Simulation summary

ωB97M-V//ωB97X-D3(BJ) predicts that gaseous Cr(CO)4(N2) (name: tetracarbonyl(dinitrogen)chromium) has a Cr 3d share of the extra electron's orbital in the relaxed anion of 33 %, a C 2p share of the extra electron's orbital in the relaxed anion of 29 %, a N 2p share of the extra electron's orbital in the relaxed anion of 15 %, a O 2p share of the extra electron's orbital in the relaxed anion of 12 %, a share of the extra electron's orbital in the relaxed anion that lies outside the free atoms' occupied shells of 6 % and a root-mean-square radius of the extra electron's orbital in the relaxed anion of 2.0 Å.